Compound & Symmetry & System & Functional & Remark & Result \\
\hline
Ca2Zr3O8 & C2/m & - & r²SCAN+D3(BJ)-ATM & - & me* 1.10 m_0 \\
MoVS4 & P2/m & - & r²SCAN+D3(BJ) & - & mean atomic volume 17.3 Å3/atom \\
W2SiGe & Cmmm & - & hybrid DFT (HSE06) & - & DOS within ~0.2 eV of EF 0.470 states/eV per atom; ⟨vF⟩ 9.315 10⁵ m/s \\
NaBeP & P4/nmm & - & DFT (r2SCAN) & - & me* 0.45 m_0 \\
ScPdAuZn & F-43m & - & hybrid DFT (HSE06) & - & formation energy -0.78 eV per atom \\
antiperovskite La3InO & Pm-3m & at 0.5 GPa & r²SCAN+SOC & - & mean atomic volume 26.1 Å3/atom \\
BaBi2O4 & C2/m & +2.4% biaxial strain in the (100) plane & rVV10 & - & mean atomic volume 20.3 Å3/atom \\
PbGe7 & Pmm2 & - & EV93 & - & DOS within ~0.2 eV of EF 0.035 states/eV per atom \\
chalcopyrite-type CuPN2 & - & -2.4% biaxial strain in the (110) plane & PET-OMat-S+D3(BJ) (machine-learned potential) & - & E_strained − E_unstrained 14.51 meV per atom; half-trace of the in-plane stress tensor (compression negative) -10.35 GPa \\
TiSiC2 & P63mc & - & vdW-DF-cx & - & theoretical minimum direct band gap 0.993 eV \\
MgGa2Se4 (magnesium gallium selenide) & P-42m & - & DFT (r2SCAN) & doubtful & orientationally averaged effective hole mass (harmonic average) 0.847 m_0 \\
Pt2CoAl3 & P4/mmm & - & hybrid DFT (HSE06) & - & mean atomic volume 13.3 Å3/atom \\
LaYRu2Co2B4 & C222 & - & AM05 & - & DOS within ~0.4 eV of EF 0.429 states/eV per atom \\
AlGa3P2As2 & P3m1 & at 4 GPa & PET-MAD-S 1.6 (machine-learned potential) & without LO-TO splitting & highest phonon wavenumber at q = 0 (without LO–TO splitting) 446 cm^-1 \\
Cu2As & Fm-3m & on the lattice of Rh2As & HSE12 & - & theoretical band gap 0.00 eV \\
CuAlBr4 (copper(I) tetrabromoaluminate) & I-4 & - & DFT (r2SCAN) & - & lattice parameter a 5.792 Å; lattice parameter c 10.56 Å; density 3.845 g/cm3; mean nearest-neighbour (NN) spacing 2.342 Å \\